At the GGA-PBEsol level, Ca-Zr co-doped wurtzite AlN with 16.7% Ca and 16.7% Zr on the cation sites ((0001) film, +1% biaxial strain, one Al32Ca8Zr8N48 SQS) (remark: the same calculation in r2SCAN+rVV10 missed its lab check) shows an ε∞ perpendicular to c of 5.62 and a high-frequency dielectric constant parallel to the c axis of 5.83.